{"formula": "ordered CdSn0.5Ge0.5As2(100) surface", "sg": "I-42m", "case": "11.8 Å thick film", "xc": "r2SCAN+D3(BJ)-ATM", "E_vac − E_CBM [eV]": 4.7}